## InGaZnO4, recoiling O atom, layered, Ga/Zn-ordered structure, axes b < a < c, bonded to 1 Ga and 3 In, 182-atom cell at 0 K, kicked about 3° off [010], 43° from pointing at a bonded neighbour, on a line that passes 0.2 Å from the O atom 3.3 Å ahead, one trajectory after a recoil of 15.7 eV
RPBE on r2SCAN geometries results
remark: not checked against measurements; may depend on the k-points and the cell's size
stored defect energy after relaxation: 5.62 eV